At the derived from first-order quasi-harmonic phonons in HSE06 (with r2SCAN's k-mesh correction) level, ZnAl<sub>2</sub>GeN<sub>4</sub> (Pmn2<sub>1</sub>) shows a relaxation strength for thermoelastic damping at 300 K from HSE06 of 2.79 parts per thousand.